First-principles data

1. a-Al2O3–AgAu interface: r2SCAN with HSE06 band edges (remark: a learned potential made the glass; doubtful) p-SBH 4.01 eV
2. rhombohedral CaPdF6(01-12)/hexagonal WSe2(0001): r2SCAN+rVV10 with HSE06 band edges barrier height for holes going from CaPdF6 to WSe2 -3.67 eV, barrier height for electrons going from WSe2 to CaPdF6 -0.654 eV
3. I-4 InPS4(100) on P42/mnm SnO2(101): r2SCAN+rVV10 work of separation 0.613 J/m^2, shortest nearest-neighbour distance across the interface 2.10 Å, interfacial dipole -0.0659 eV
4. fcc Ag(100) on orthorhombic AlGaN2(010) [wurtzite (10-10)], lattice match 2: r2SCAN+rVV10 shortest nearest-neighbour distance across the interface 2.25 Å, interfacial dipole -0.479 eV
5. γ-AgI(110)/cubic SiC2N4(110): r2SCAN+rVV10 with HSE06 band edges barrier height for holes going from AgI to SiC2N4 1.14 eV, barrier height for electrons going from SiC2N4 to AgI -2.15 eV
6. single-layer PtTe2 contacted by Cr(110): r2SCAN+rVV10 (remark: the sheet didn't stay whole) rigid work of separation 2.01 J/m^2, monolayer–substrate separation 2.39 Å, work function Φ of the contact 5.05 eV, vacuum-level shift ΔE_vac upon sheet adsorption -0.356 eV
7. Ta3MoNi2B4 in Cm: r2SCAN ΔE_f -0.69 eV/atom
8. rock-salt KF(100) on trigonal MgCl2(0001): r2SCAN+rVV10 work of separation 0.171 J/m^2, shortest nearest-neighbour distance across the interface 3.28 Å, interfacial dipole -0.0119 eV
9. ZrSi2-type HfGe2(010) on kesterite Cu2ZnGeTe4(001): r2SCAN+rVV10 shortest nearest-neighbour distance across the interface 2.34 Å, interfacial dipole -1.36 eV
10. rhombohedral NaHF2(01-12) on cubic Y3Al5O12(110): r2SCAN+rVV10 shortest nearest-neighbour distance across the interface 0.964 Å
11. cubic CaO(100) on SiO2(100) [P4_12_12], lattice match 2: r2SCAN+rVV10 shortest nearest-neighbour distance across the interface 1.63 Å
12. film of fcc Al(110) on cubic Li2S(111): r2SCAN+rVV10 with HSE06 band edges (remark: this method failed a lab check: a barrier's change between two metals on one substrate) n-SBH 1.99 eV, p-SBH 2.34 eV